DFT results

- Ag$_2$TeSO$_6$ (Cm): r²SCAN+D4 (remark: doubtful: it includes the strain energy of another functional's geometry) energy of mixing from AgSO3 and AgTeO3 in the C2/m structure 11.99 meV/atom